First-principles data

With r2SCAN, we obtain for orthorhombic FeNiAs₂ in Pmc2₁, orthorhombic (no spin) an energy of formation of -0.1 eV per atom.
With PBEsol, we obtain for orthorhombic YNi₂Cu₃ in Imm2, orthorhombic an energy of formation of -0.2 eV per atom.
Calculations on Rb7TlCrMo7Sb8O48 in Cm with r2SCAN yield an energy of formation of -1.9 eV per atom.
Calculations on rhombohedral GaZrTe₃ in R3̄, rhombohedral with r2SCAN+rVV10 yield an energy of formation of -0.7 eV per atom.
With r2SCAN, we obtain for Fe3Pd5Al in C2 an energy of formation of -0.3 eV per atom.
Calculations on monoclinic TlTi₆O₄N₄ in P2₁/m, monoclinic with r2SCAN yield an energy of formation of -2.3 eV per atom.
Calculations on rhombohedral LiSrYbAlSbSe₂ in R3̄m, rhombohedral with r2SCAN yield an energy of formation of -1.5 eV per atom.
Calculations on Ag11GaMoAs3Se16 in Pm with r2SCAN+rVV10 yield an energy of formation of -0.1 eV per atom.